Calculated properties

Compound  Symmetry  System  Method  Remark  Result
AlBiS3  P21/c, No. 14  p-type carriers  r2SCAN+SOC  -  highest power factor over relaxation time (600 K) 29 ×10¹⁰ W/(m K² s); highest power factor over relaxation time (900 K) 36 ×10¹⁰ W/(m K² s)
Re4Si7  Cm, No. 8  p-type carriers  r2SCAN+SOC  The undoped crystal's own electrons and holes change the coefficient by 10 μV/K or more up to 10¹⁹ per cm³ at 300 K, up to 10²⁰ at 600 K and up to 10²⁰ at 900 K, and the second set's often at heavier doping and lower temperature too. Those values, of which some even have their sign reversed, hang on the overlap, and on giving electrons and holes the same relaxation time. HSE06 gives these bands a gap of 0.25 eV  highest power factor over relaxation time (900 K) 12 ×10¹⁰ W/(m K² s)
O8Sr2Te3  C2/c, No. 15  mobile electrons  r2SCAN+SOC  -  highest power factor over relaxation time (300 K) 13 ×10¹⁰ W/(m K² s); highest power factor over relaxation time (600 K) 20 ×10¹⁰ W/(m K² s); highest power factor over relaxation time (900 K) 22 ×10¹⁰ W/(m K² s)
MgP2  Cmce  holes  HSE06+SOC  -  highest power factor over relaxation time (600 K) 18 ×10¹⁰ W/(m K² s); highest power factor over relaxation time (900 K) 39 ×10¹⁰ W/(m K² s)
cesium tetrachloroaurate (CsAuCl4)  C2/c, No. 15  mobile electrons  HSE06+SOC  -  highest power factor over relaxation time (600 K) 18 ×10¹⁰ W/(m K² s); highest power factor over relaxation time (900 K) 18 ×10¹⁰ W/(m K² s)
ordered CdTe0.8S0.2  R3m, No. 160  p-type carriers  HSE06+SOC  -  highest power factor over relaxation time (with a coefficient of at least 100 microvolt per K, 300 K) 2.4 ×10¹⁰ W/(m K² s); highest power factor over relaxation time (with a coefficient of at least 100 microvolt per K, 600 K) 7.5 ×10¹⁰ W/(m K² s); highest power factor over relaxation time (with a coefficient of at least 100 microvolt per K, 900 K) 18 ×10¹⁰ W/(m K² s)
BaLaMgO6Sb  F-43m, No. 216  mobile electrons  HSE06+SOC  -  highest power factor over relaxation time (300 K) 7.2 ×10¹⁰ W/(m K² s); highest power factor over relaxation time (600 K) 22 ×10¹⁰ W/(m K² s)
La2O2S3Sn  Pnma, No. 62  p-type carriers  r2SCAN+SOC  -  highest power factor over relaxation time (with a coefficient of at least 100 microvolt per K, 300 K) 5.4 ×10¹⁰ W/(m K² s)
yttrium oxytungstate (Y2WO6)  P212121, No. 19  mobile electrons  HSE06  -  highest power factor over relaxation time (300 K) 4.2 ×10¹⁰ W/(m K² s); highest power factor over relaxation time (600 K) 5.1 ×10¹⁰ W/(m K² s); highest power factor over relaxation time (900 K) 5.6 ×10¹⁰ W/(m K² s)
Bi4SnTe7  P-3m1, No. 164  p-type carriers  HSE06+SOC  -  highest power factor over relaxation time (900 K) 15 ×10¹⁰ W/(m K² s)
Ba2LuNbO6  Fm-3m, No. 225  p-type carriers  HSE06+SOC  -  highest power factor over relaxation time (300 K) 37 ×10¹⁰ W/(m K² s); highest power factor over relaxation time (600 K) 67 ×10¹⁰ W/(m K² s); highest power factor over relaxation time (900 K) 82 ×10¹⁰ W/(m K² s)
WMoSeS3  P3m1  electrons  HSE06+SOC  -  highest power factor over relaxation time (300 K) 10 ×10¹⁰ W/(m K² s); highest power factor over relaxation time (600 K) 24 ×10¹⁰ W/(m K² s); highest power factor over relaxation time (900 K) 37 ×10¹⁰ W/(m K² s)